Experimentally, Li (Im-3m) has a resistivity of 8.5 μΩ cm (bcc). Within PBEsol, Li [Im-3m] (started as I-43d) is found to have a resistivity ρ at 300 K of 11 μΩ-cm.
PbBe2P2 [P-3m1] was studied in PET-MAD-S 1.6 (machine-learned potential), where its enthalpy of formation equals -0.2 eV/atom.